Calculated properties

formula	space group	functional	bulk modulus K [GPa]
hexagonal GaInZn$_2$O$_5$	P6$_3$/mmc	r2SCAN meta-GGA	173
anti-CdI2-type dititanium oxide	-	r2SCAN meta-GGA	198
orthorhombic CrF$_5$ (chromium pentafluoride)	Pbcm	r²SCAN+U+rVV10	18
SrAu3Ga4	P4/mmm	r2SCAN meta-GGA	79
cubic ThMn$_4$Cu$_3$O$_{12}$	Im$\bar{3}$	r2SCAN meta-GGA	223
Tb3Pt2Cd3	P-62m	r2SCAN meta-GGA	83
V3N2	R-3c	r2SCAN meta-GGA	300
orthorhombic GaNaK$_2$P$_2$	Ibam	r2SCAN meta-GGA	27
orthorhombic GaGeAs	Imm2	r²SCAN+rVV10	73
tetragonal Zn$_2$SiSe$_4$	I$\bar{4}$	r2SCAN meta-GGA	46
Sc4Fe4Ge7	I4/mmm	r2SCAN meta-GGA	111
hexagonal GaSr$_3$Na$_3$As$_4$	P6$_3$mc	r2SCAN meta-GGA	36